## Pd2Au8In in C2/m
r2SCAN results
unscreened free-electron (Drude) plasma energy: 7.19 eV
minimum unscreened ħω_p over polarizations: 6.93 eV
negative of the ratio of the real to the imaginary part of the permittivity at 633 nm: 0.71
α_s (opaque sample): 28 %
visible transmittance T_vis at a film thickness of 10 nm: 34 %
width of the photon-energy range with hyperbolic dispersion: 0.00 eV

## BaNi₂Ge in No. 166
r2SCAN results
electric field gradient V_zz at Ba: -21.6 ×10²¹ V/m²
EFG asymmetry (Ba): 0.00
magnitude of C_Q(Ba): 123 MHz
highest NQR transition frequency for Ba: 61.5 MHz
electric field gradient V_zz at Ni: 3.90 ×10²¹ V/m²
EFG asymmetry (Ni): 0.00

## Ti₄AsTe₅ in No. 12
r2SCAN results
nearest-neighbour Ti–As distance: 2.49 Å
nearest-neighbour Ti–Te distance: 2.75 Å

## Pt₂PdIn in No. 123
r2SCAN results
mean Bader effective charge Q_B of Pt: -0.47 e
mean Bader effective charge Q_B of Pd: -0.12 e
mean Bader effective charge Q_B of In: 1.06 e

## TiNiPdIn in F-43m
r2SCAN results
mean Bader effective charge Q_B of Ti: 1.44 e
mean Bader effective charge Q_B of Ni: -0.64 e
mean Bader effective charge Q_B of Pd: -1.06 e
mean Bader effective charge Q_B of In: 0.26 e

## Na2ScInO4 in P2/m
r2SCAN results
magnitude of C_Q(In): 91.4 MHz
highest NQR transition frequency for In: 15.2 MHz

## La₂NiAg₂ in No. 12
r2SCAN results
Ag 4d PDOS per atom integrated over occupied states: 9.7
Ag 4d-band center vs. E_F (occupied states): -5.21 eV

## ScHf₃Ga₁₂ in No. 99
r2SCAN results
Ga 4p PDOS per atom integrated over occupied states: 2.0
Ga 4p-band center vs. E_F (occupied states): -4.02 eV